* CsRbK₂ZnSb₂ (R3m, No. 160), keeping the CsRbK₂ZnAs₂ lattice: HSE06 (remark: without LO-TO splitting) highest Γ-point phonon frequency 317 cm-1
* ordered AlAs₀.₂Sb₀.₈ (I4̄m2, No. 119): r2SCAN (remark: without LO-TO splitting) highest Γ-point phonon frequency 351 cm-1
* BSb (P42/mnm): HSE06 (remark: without LO-TO splitting) highest Γ-point phonon frequency 685 cm-1
* AgCuSn (I4mm, No. 107): PET-OMAD-S (machine-learned potential) (remark: without LO-TO splitting) highest Γ-point phonon frequency 177 cm-1
* MgCaO₂ (R3̄m, No. 166): LDA+U (remark: without LO-TO splitting) highest Γ-point phonon frequency 528 cm-1
* RbAuS (Cmcm, No. 63): PBEsol (remark: without LO-TO splitting) highest Γ-point phonon frequency 331 cm-1
* MAX-phase Hf₂SnN: SevenNet-0 (machine-learned potential) (remark: without LO-TO splitting) highest Γ-point phonon frequency 406 cm-1
* ScSbO₄ (Cmmm, No. 65), -1.6% [010] uniaxial strain: r2SCAN (remark: without LO-TO splitting) highest Γ-point phonon frequency 787 cm-1
* AgBO2 (C2/c): rVV10 (remark: without LO-TO splitting) highest Γ-point phonon frequency 1171 cm-1
* Y₂ZrAs₃ (I4/mmm, No. 139): r2SCAN (remark: without LO-TO splitting) highest Γ-point phonon frequency 225 cm-1
* Sc₂TiZn (P4/mmm, No. 123): MACE-MPA-0 (machine-learned potential) (remark: without LO-TO splitting) highest Γ-point phonon frequency 205 cm-1
* Li₂SnSSe₂ (Imm2, No. 44): LC-ωPBE (remark: without LO-TO splitting) highest Γ-point phonon frequency 369 cm-1